[r²SCAN+rVV10] Ru(0001) with 1.0×10¹⁴ cm⁻² Cl adsorbed on the terrace, etch step *RuO2Cl + *Cl → RuO2Cl2(g) (the Ru is an adatom, and takes Cl from the terrace), periodic surface cell, 1.01 nm² in area (remark: not checked against measurements; the initial surface has a lower form): reaction energy to the separated products = 6.47 eV
[rev-vdW-DF2] elementary step *MoO₂Cl₂ + *BH₂ → *MoO₂Cl + *BH₂Cl on the Mo(321) surface (remark: this method puts whole depositions too far uphill): ΔE_r (each adsorbed species calculated separately) = 0.88 eV